DFT results

- CsBr2 in I4/mmm, tetragonal: r2SCAN with spin–orbit coupling valence spin splitting 0.00 meV, valence spin splitting coefficient α 0.00 eV Å, conduction spin splitting 0.00 meV, conduction spin splitting coefficient α 0.00 eV Å
- NaTl2GaBr4 in P2/m, monoclinic: r2SCAN with spin–orbit coupling valence spin splitting 0.00 meV, valence spin splitting coefficient α 0.00 eV Å, conduction spin splitting 0.00 meV, conduction spin splitting coefficient α 0.00 eV Å
- FrLi2H3 in Cmcm: r2SCAN with spin–orbit coupling valence spin splitting 0.00 meV, valence spin splitting coefficient α 0.00 eV Å, conduction spin splitting 0.00 meV, conduction spin splitting coefficient α 0.00 eV Å
- Sr3Y2O6 in I4/mmm, tetragonal: r2SCAN with spin–orbit coupling valence spin splitting 0.00 meV, valence spin splitting coefficient α 0.00 eV Å, conduction spin splitting 0.00 meV, conduction spin splitting coefficient α 0.00 eV Å